free-standing monolayer MoS2 (2H) under 2% biaxial tension by hybrid DFT (HSE06) (remark: such values missed their lab check) => E_VBM − E_vac -6.28 eV
bare GaN(10-10) by r²SCAN+rVV10 (remark: a thin slab's edges, which may be those of its other face) => E_VBM vs. vacuum level -5.86 eV, E_CBM − E_vac -3.90 eV